First-principles data

Crystal, Space group, Theory, v_t (polycrystal) [km s⁻¹], Elastic-constant Debye temperature T_D [K]
monoclinic Zn2Ge2SbP3, #5, DFT-r2SCAN, 3.188, 376.5
monoclinic Ca2Rh2Fe2AsP3, #5, SevenNet-l3i5 (machine-learned potential), 2.931, 391.5
tetragonal HfZrCoSi2, #119, DFT-PBEsol, 2.197, 292.0
monoclinic InAlBSb3, #8, SevenNet-0 (machine-learned potential), 1.498, 168.0
rhombohedral YRhZn3Cd, #160, DFT-PBEsol, 2.596, 338.7
orthorhombic In4Au8Bi3Sb, #42, PET-OMat-S (machine-learned potential), 1.111, 128.5
tetragonal BaSrSnGeN4, #82, DFT-PBEsol, 2.561, 337.2
tetragonal Sr2AgAuBi2, #115, DFT-r2SCAN, 1.497, 159.9
orthorhombic Nb3V2Tl, #65, PET-OMat-S (machine-learned potential), 2.197, 283.7
triclinic Pd8Cd3Ga, #1, PET-OMat-S (machine-learned potential), 1.724, 228.1
FePd3Pt, Cm, MACE-MPA-0 (machine-learned potential), 2.266, 307.7
monoclinic Cd5HgS3Se3, #8, Stillinger-Weber (force field), 2.394, 266.4